Calculated properties

With r2SCAN+rVV10, we obtain for the ligand transfer O* + GeF4 → O-GeF3* + F*, which hands F to a top Mg atom (originally bonded to 5 O) on clean MgO(100) (1.41 nm² cell) (remark: the saddle may be that of another motion) a F-Mg separation at the saddle point (bond formed in the reaction) of 1.87 Å, a Ge-O separation at the saddle point (bond formed in the reaction) of 1.72 Å, a r(Ge-F) at the TS, bond broken of 4.36 Å and a lower bound on ν‡, the imaginary frequency at the saddle point of 81 cm⁻¹.